Computed values

At the r2SCAN with half a core hole level, an O atom (neighbours Ga at 1.96 Å (which has 5 O), Zn at 2.00 Å (4 O), In at 2.03 Å (5 O)) in low-density a-InGaZnO₄ (ρ = 5.24 g/cm³) (defect-free, quenched sample 2, 1 eV broadening, energy scale calibrated to ZnO's measured peak) (remark: such values missed their lab check; a learned potential made the glass) shows an onset of the O K-edge absorption (where the cross-section reaches 0.25 Mb) of 530.64 eV, a centroid of the O K-edge absorption (over 528 to 548 eV) of 538.92 eV, a peak energy of the O K-edge absorption (1st of 3 peaks) of 534.5 eV, a peak energy of the O K-edge absorption (2nd of 3 peaks) of 539.9 eV and a peak energy of the O K-edge absorption (3rd of 3 peaks) of 541.4 eV.